Calculated properties

Task: estimate the r²SCAN result for Sn2Si3Ge5 in R3m.
Answer: ΔEf 0.08 eV/atom